PtSn<sub>2</sub>Se<sub>2</sub>S<sub>4</sub> (space group No. 8) by r2SCAN+D3(BJ) => E<sub>f</sub> -0.5 eV per atom
Ga<sub>2</sub>CoIr (space group No. 225), iridium-site palladium, 1/8 substitution by DFT-LDA => DOS within ~0.4 eV of E<sub>F</sub> 0.552 states/eV per atom, maximum site-projected spin moment 0.056 μB
GaSc<sub>2</sub>YC (space group No. 123) by PET-OMAD-S (machine-learned potential) => elastic modulus C<sub>44</sub> 63.07 GPa, Voigt-Reuss-Hill Poisson ratio ν<sub>VRH</sub> 0.168, longitudinal wave speed c<sub>L</sub> in a polycrystal 6.464 km/s, S-wave velocity of the polycrystalline material 4.083 km/s, elastic Debye temperature θ<sub>D</sub> 501.1 K
CdMg<sub>3</sub>F<sub>8</sub> (space group No. 65), neutral vacant magnesium site (site 1 of 2), 24-atom supercell, referenced to the pure elements by GGA-PBEsol => defect formation enthalpy ΔH<sub>f</sub> 12.3 eV
MoWGe<sub>4</sub> (010) (space group No. 65), 12.3 Å thick film by r²SCAN => mean nearest-neighbor separation 2.656 Å, slab thickness between the outermost nuclei 10.87 Å, minimum interatomic distance 2.628 Å
RuTa<sub>11</sub> (001) (space group No. 71), 13.7 Å thick film by GGA-PBEsol => computed E<sub>gap</sub> 0.0 eV
Rh<sub>2</sub>YB<sub>2</sub>C (100) (space group No. 139), 5.6 Å thick film by r2SCAN+SOC => electron work function 4.2 eV
Ga<sub>2</sub>Pt<sub>2</sub>Ba, (100) slab, thickness ≈ 9 Å by HSE => computed E<sub>gap</sub> 0.0 eV
Sn<sub>6</sub>Ti<sub>3</sub>S<sub>6</sub>P<sub>2</sub>Se<sub>10</sub> (space group No. 1), dopants close together by rVV10 => DOS within ~0.4 eV of E<sub>F</sub> 0.485 states/eV per atom, pair interaction energy (negative = attractive) -0.003 eV
Ag<sub>2</sub>CaSiSe<sub>4</sub> (100) (space group No. 23), 7.0 Å thick film by HSE => electron affinity (EA) 4.2 eV
Pt<sub>4</sub>Ti<sub>3</sub>ZrSi<sub>4</sub> (space group No. 6), neutral vacant titanium site (site 2 of 3), 24-atom supercell, referenced to the pure elements by optB88-vdW (remark: doubtful: it includes the strain energy of another functional's geometry) => defect formation enthalpy ΔH<sub>f</sub> 2.8 eV
Ga<sub>4</sub>Te<sub>2</sub>SeS, 2D slab by HSEsol => electron affinity (EA) 3.8 eV
TaLa<sub>3</sub>O<sub>7</sub> (space group No. 2), oxygen-site nitrogen (site 6 of 7), 1/28 substitution by HSE => computed maximum gap around the Fermi energy 2.630 eV, computed occupied-unoccupied gap 2.630 eV, net spin magnetisation per cell 1 μB; vs experimental value: undoped TaLa3O7 (orthorhombic weberite, Cmcm): band gap = 4.6 eV
CdMgSn<sub>2</sub>Pb<sub>2</sub>Se<sub>6</sub> (space group No. 5) by HSEsol => computed E<sub>gap</sub> 0.6 eV
Au<sub>2</sub>NiSc<sub>3</sub> (space group No. 123), gold-site platinum, 1/8 substitution by r²SCAN => energy of substitution -0.9 eV
VCoO<sub>4</sub> (001) (space group No. 12), 5.9 Å thick film by PBEsol+SOC => net magnetic moment μ 0.4 Bohr magnetons per atom
W<sub>3</sub>Ti<sub>5</sub>C<sub>4</sub> (space group No. 160), tungsten-site vanadium (site 3 of 3), 1/12 substitution by GGA-PBEsol => DOS within ~0.4 eV of E<sub>F</sub> 0.685 states/eV per atom
Zn<sub>7</sub>Pt (space group No. 225), platinum-site gallium, 1/4 substitution by GAM => DOS within ~0.4 eV of E<sub>F</sub> 0.321 states/eV per atom
In<sub>2</sub>SiO<sub>5</sub> (space group No. 2) by SevenNet-0 (machine-learned potential) => E<sub>f</sub> -2.1 eV per atom
CdIn2Se4 (space group I41/amd), Sn substituting for In, 1 in 8 by HSE => computed maximum gap around the Fermi energy 0.530 eV, computed occupied-unoccupied gap 0.000 eV; vs experimental value: undoped CdIn2Se4 (α, P-42m): band gap = 1.55 eV (indirect, photoconductivity)
GaZrSe (space group No. 129), selenium-site phosphorus, 1/8 substitution by DFT-LDA => DOS within ~0.4 eV of E<sub>F</sub> 0.449 states/eV per atom
MoTaSe<sub>4</sub> (space group No. 51), 2D slab, 3 ML by HSE06+D3(BJ) => electron work function 5.7 eV
Ir4Rh4Ni, (110) film, about 11 Å thick (on the ordered crystal's own axes), with Pd for the outermost Ir by GGA-PBEsol => DOS within ~0.2 eV of E<sub>F</sub> 1.369 states/eV per atom
MgBaGe (space group No. 62) by mBEEF => effective mass of electrons 0.36 m0